Computed values

Calculations on the etch step (*Si)2(*SiH)GeF + HF(g) + H2O(g) → (*Si)(*SiH)GeF2 + *SiH + H2O(g) (HF breaking the Ge-Si back bond, with H2O as the proton's relay; Ge in place of the reacting Si atom) on H-terminated Si(100)-(2×1), one H per dimer atom (surface unit cell of 1.18 nm²) with r²SCAN+rVV10 yield a ZPE(TS) − ZPE(adsorbed state) of -0.14 eV, a ZPE correction to the transition-state energy (vs. separated reactants) of 0.03 eV, a zero-point correction to the co-adsorption energy of both molecules before reaction of 0.17 eV and a ZPVE correction to ΔE<sub>rxn</sub> (separated products relative to separated reactants) of 0.01 eV.
With r²SCAN+rVV10, we obtain for the reaction O-SiMe3* + WF6 → O-WF5* + SiMe3F (inhibitor's displacement; following O-H* + SiMe3(NMe2) → O-SiMe3* + HNMe2; the grafted Si is bonded to one O of the surface) on SiO<sub>2</sub>(101) surface (α-cristobalite) bearing 4.9 OH/nm² as single silanols (surface cell area 1.63 nm²) a change in activation energy on including ZPE, with the adsorbed state as the initial state of 0.03 eV, a ZPE correction to the transition state energy, referenced to the separated reactants of 0.04 eV, a zero-point energy correction to the adsorption energy before reaction of 0.01 eV and a ZPE(separated products) − ZPE(separated reactants) of 0.02 eV.
With r²SCAN+rVV10, we obtain for the reaction Si2H6(g) → Si2H5* + H* (dissociative adsorption; Si2H5 goes to the Ge atom and H to the Si atom) at the two atoms of one dimer (bare Si and bare Ge) on clean Si(001)-(2×1) surface (surface cell area 2.36 nm²) a change in activation energy on including ZPE, with the adsorbed state as the initial state of -0.03 eV, a ZPE correction to the transition state energy, referenced to the separated reactants of 0.00 eV, a zero-point energy correction to the adsorption energy before reaction of 0.03 eV and a zero-point vibrational contribution to the energy of reaction, with the separated reactants as the zero of energy and the product as the final state of 0.04 eV.
With r²SCAN+rVV10, we obtain for the reaction NH3(g) → NH2* + H* (dissociative adsorption; NH2 goes to the Ga atom and H to the N atom) at two bonded surface atoms (bare Ga and bare N) on clean GaN(10-10), strained by −3.0% in its plane (1.24 nm² cell) a change in activation energy on including ZPE, with the adsorbed state as the initial state of -0.14 eV, a ZPE correction to the transition state energy, referenced to the separated reactants of -0.03 eV, a zero-point energy correction to the adsorption energy before reaction of 0.11 eV and a zero-point vibrational contribution to the energy of reaction, with the separated reactants as the zero of energy and the product as the final state of 0.12 eV.
Calculations on the reaction N-HfCl(NH2)2* + NH3 → N-Hf(NH2)3* + HCl (co-reactant's ligand exchange; following N-H* + HfCl4 → N-HfCl3* + HCl and then N-HfCl3* + NH3 → N-HfCl2(NH2)* + HCl and then N-HfCl2(NH2)* + NH3 → N-HfCl(NH2)2* + HCl; the grafted Hf is bonded to one N and three NH2 of the surface) on NH<sub>2</sub>/NH-terminated β-Si<sub>3</sub>N<sub>4</sub>(0001) (6.0 NH<sub>2</sub> nm⁻², 6.0 NH nm⁻²) (surface cell area 1.50 nm²) with r²SCAN+rVV10 yield a change in activation energy on including ZPE, with the adsorbed state as the initial state of 0.02 eV, a ZPE correction to the transition state energy, referenced to the separated reactants of 0.09 eV, a zero-point energy correction to the adsorption energy before reaction of 0.07 eV and a ZPE(separated products) − ZPE(separated reactants) of -0.10 eV.
With r²SCAN+rVV10, we obtain for the reaction Cl* + H* → HCl(g) (recombinative desorption; both atoms leave one Ge atom) with both atoms from the first of two neighbouring top atoms that aren't dimerised (GeH-Cl and GeH-H) on Ge(001)-(2×1) with all other surface sites capped by H (surface cell area 2.56 nm²) a ΔE<sub>ZPE</sub> of activation of -0.10 eV and a difference in zero-point energy between the separated products and the reactant state (products minus reactant) of -0.06 eV.